Calculated properties

InGaZnO4 (R3m) with Ta on 4% of the Ga sites (4.9×10²⁰ cm⁻³), crystal with Ga and Zn in separate layers, periodic array of neutral dopants, at the undoped r2SCAN lattice, no spin-orbit coupling by r²SCAN (remark: not checked against measurements) → valence-band shift ΔEv relative to the undoped crystal, aligned at the host cores -0.009 eV, spectral weight retained by the valence band edge 91 %, tantalum character of the valence band edge 0.0 %, shift of the conduction band minimum on doping, referenced to the host atomic cores -0.018 eV, retained spectral weight at the conduction band minimum (CBM) 99 %, atom-projected weight of Ta at the conduction band edge EC 0.5 %
Ge (Fd-3m) doped with 1.56 at.% substitutional Se (6.8×10²⁰ cm⁻³), periodically doped with neutral impurities, r2SCAN cell parameters from before doping, excluding SOC, CB edge read at the L point by TASK on r2SCAN geometries (remark: not checked against measurements; its carriers are neither clearly free nor bound) → valence-band shift ΔEv relative to the undoped crystal, aligned at the host cores -0.112 eV, spectral weight retained by the valence band edge 96 %, selenium character of the valence band edge 2.0 %, shift of the conduction band minimum on doping, referenced to the host atomic cores -0.133 eV, retained spectral weight at the conduction band minimum (CBM) 93 %, atom-projected weight of Se at the conduction band edge EC 1.9 %
Zn2SnO4 (P4122) with Hf/(Hf+Sn) = 6.25% (7.7×10²⁰ cm⁻³), periodic charge-neutral doping, pristine r2SCAN lattice constants, SOC not included by LAK on r2SCAN geometries (remark: not checked against measurements) → valence-band shift ΔEv relative to the undoped crystal, aligned at the host cores -0.005 eV, spectral weight retained by the valence band edge 100 %, hafnium character of the valence band edge 0.1 %, shift of the conduction band minimum on doping, referenced to the host atomic cores 0.072 eV, retained spectral weight at the conduction band minimum (CBM) 98 %, atom-projected weight of Hf at the conduction band edge EC 0.5 %
GaAlAs2 (P-4m2) containing 1.4×10²¹ S atoms/cm³ in place of 6.25% of the As atoms, ordered alloy, periodic dopants in charge state q = 0, undoped lattice parameters from r2SCAN, w/o SOC by LAK on r2SCAN geometries (remark: not checked against measurements) → valence-band shift ΔEv relative to the undoped crystal, aligned at the host cores -0.129 eV, spectral weight retained by the valence band edge 94 %, sulfur character of the valence band edge 1.9 %, shift of the conduction band minimum on doping, referenced to the host atomic cores -0.147 eV, retained spectral weight at the conduction band minimum (CBM) 96 %, atom-projected weight of S at the conduction band edge EC 3.3 %
Li-doped ZnSe (F-43m, 6.9×10²⁰ cm⁻³, 3.12% of Zn sites substituted), periodic charge-neutral doping, pristine r2SCAN lattice constants, SOC not included by LAK on r2SCAN geometries (remark: not checked against measurements) → valence-band shift ΔEv relative to the undoped crystal, aligned at the host cores 0.050 eV, spectral weight retained by the valence band edge 98 %, lithium character of the valence band edge 0.4 %, shift of the conduction band minimum on doping, referenced to the host atomic cores 0.101 eV, retained spectral weight at the conduction band minimum (CBM) 97 %, atom-projected weight of Li at the conduction band edge EC 0.2 %
GaP (F-43m) with Cd on 6.25% of the Ga sites (1.5×10²¹ cm⁻³), periodic array of neutral dopants, at the undoped r2SCAN lattice, no spin-orbit coupling by LAK on r2SCAN geometries (remark: not checked against measurements) → valence-band shift ΔEv relative to the undoped crystal, aligned at the host cores 0.208 eV, spectral weight retained by the valence band edge 89 %, cadmium character of the valence band edge 5.2 %, shift of the conduction band minimum on doping, referenced to the host atomic cores 0.133 eV, retained spectral weight at the conduction band minimum (CBM) 96 %, atom-projected weight of Cd at the conduction band edge EC 2.4 %
AlP (F-43m) with Mg on 6.25% of the Al sites (1.5×10²¹ cm⁻³), periodic array of neutral dopants, at the undoped r2SCAN lattice, no spin-orbit coupling by r²SCAN (remark: not checked against measurements) → valence-band shift ΔEv relative to the undoped crystal, aligned at the host cores 0.120 eV, spectral weight retained by the valence band edge 90 %, magnesium character of the valence band edge 1.2 %, shift of the conduction band minimum on doping, referenced to the host atomic cores 0.091 eV, retained spectral weight at the conduction band minimum (CBM) 99 %, atom-projected weight of Mg at the conduction band edge EC 1.0 %
AlAs (F-43m) with S on 6.25% of the As sites (1.4×10²¹ cm⁻³), periodic array of neutral dopants, at the undoped r2SCAN lattice, no spin-orbit coupling by TASK on r2SCAN geometries (remark: not checked against measurements) → valence-band shift ΔEv relative to the undoped crystal, aligned at the host cores -0.108 eV, spectral weight retained by the valence band edge 93 %, sulfur character of the valence band edge 1.4 %, shift of the conduction band minimum on doping, referenced to the host atomic cores -0.138 eV, retained spectral weight at the conduction band minimum (CBM) 99 %, atom-projected weight of S at the conduction band edge EC 4.9 %
Te-doped Si3Ge (P-4m2, 1.56% of Ge sites substituted, 1.9×10²⁰ cm⁻³), ordered alloy, periodic dopants in charge state q = 0, undoped lattice parameters from r2SCAN, w/o SOC by LAK on r2SCAN geometries (remark: not checked against measurements; its carriers are neither clearly free nor bound) → valence-band shift ΔEv relative to the undoped crystal, aligned at the host cores -0.016 eV, spectral weight retained by the valence band edge 98 %, tellurium character of the valence band edge 0.4 %
Se-substituted 3C-SiC (F-43m, 1.56% of the C sublattice, dopant concentration 7.6×10²⁰ cm⁻³), periodic charge-neutral doping, pristine r2SCAN lattice constants, SOC not included by r²SCAN (remark: not checked against measurements) → valence-band shift ΔEv relative to the undoped crystal, aligned at the host cores -0.039 eV, spectral weight retained by the valence band edge 98 %, selenium character of the valence band edge 0.9 %, shift of the conduction band minimum on doping, referenced to the host atomic cores -0.119 eV, retained spectral weight at the conduction band minimum (CBM) 98 %, atom-projected weight of Se at the conduction band edge EC 1.7 %
InAlP2 (P-4m2) with C on 6.25% of the P sites (1.4×10²¹ cm⁻³), ordered alloy, periodic array of neutral dopants, at the undoped r2SCAN lattice, no spin-orbit coupling by LAK on r2SCAN geometries (remark: not checked against measurements) → valence-band shift ΔEv relative to the undoped crystal, aligned at the host cores 0.112 eV, spectral weight retained by the valence band edge 98 %, carbon character of the valence band edge 5.1 %, shift of the conduction band minimum on doping, referenced to the host atomic cores 0.095 eV, retained spectral weight at the conduction band minimum (CBM) 98 %, atom-projected weight of C at the conduction band edge EC 2.5 %
As-doped InP (F-43m, 3.1×10²⁰ cm⁻³, 1.56% of P sites substituted), periodic dopant array, charge state q = 0, cell fixed to the undoped r2SCAN+rVV10 lattice, no SOC by TASK on r2SCAN geometries (remark: not checked against measurements) → valence-band shift ΔEv relative to the undoped crystal, aligned at the host cores 0.010 eV, spectral weight retained by the valence band edge 100 %, arsenic character of the valence band edge 1.7 %, shift of the conduction band minimum on doping, referenced to the host atomic cores -0.001 eV, retained spectral weight at the conduction band minimum (CBM) 100 %, atom-projected weight of As at the conduction band edge EC 0.7 %
AlP (F-43m) with O on 6.25% of the P sites (1.5×10²¹ cm⁻³), periodic array of neutral dopants, at the undoped r2SCAN lattice, site symmetry 3m, no spin-orbit coupling by TASK on r2SCAN geometries (remark: not checked against measurements) → valence-band shift ΔEv relative to the undoped crystal, aligned at the host cores -0.042 eV, spectral weight retained by the valence band edge 83 %, oxygen character of the valence band edge 0.9 %, VB edge exchange splitting (minority spin minus majority spin) 0.022 eV, shift of the conduction band minimum on doping, referenced to the host atomic cores 0.060 eV, retained spectral weight at the conduction band minimum (CBM) 84 %
ZnTe (F-43m) with P on 6.25% of the Te sites (1.1×10²¹ cm⁻³), periodic array of neutral dopants, at the undoped r2SCAN+rVV10 lattice, no spin-orbit coupling by TASK on r2SCAN geometries (remark: not checked against measurements) → valence-band shift ΔEv relative to the undoped crystal, aligned at the host cores 0.082 eV, spectral weight retained by the valence band edge 97 %, phosphorus character of the valence band edge 5.3 %, shift of the conduction band minimum on doping, referenced to the host atomic cores 0.046 eV, retained spectral weight at the conduction band minimum (CBM) 99 %, atom-projected weight of P at the conduction band edge EC 3.6 %
O-doped AlN (P63mc, 1.39% of N sites substituted, 6.7×10²⁰ cm⁻³), periodic charge-neutral doping, pristine r2SCAN lattice constants, SOC not included by TASK on r2SCAN geometries (remark: not checked against measurements) → valence-band shift ΔEv relative to the undoped crystal, aligned at the host cores -0.029 eV, spectral weight retained by the valence band edge 98 %, oxygen character of the valence band edge 0.2 %, shift of the conduction band minimum on doping, referenced to the host atomic cores -0.196 eV, retained spectral weight at the conduction band minimum (CBM) 88 %, atom-projected weight of O at the conduction band edge EC 4.1 %
Te-doped GaSb (F-43m, 2.7×10²⁰ cm⁻³, 1.56% of Sb sites substituted), periodic dopant array, charge state q = 0, cell fixed to the undoped r2SCAN+rVV10 lattice, no SOC by LAK on r2SCAN geometries (remark: not checked against measurements) → valence-band shift ΔEv relative to the undoped crystal, aligned at the host cores -0.032 eV, spectral weight retained by the valence band edge 99 %, tellurium character of the valence band edge 0.7 %, shift of the conduction band minimum on doping, referenced to the host atomic cores -0.077 eV, retained spectral weight at the conduction band minimum (CBM) 76 %, atom-projected weight of Te at the conduction band edge EC 2.7 %